DFT results

## Y3InN2 [P63/mmc]
TASK results
mean density of states in a window of roughly ±0.4 eV centred on E_F: 0.285 states/eV per atom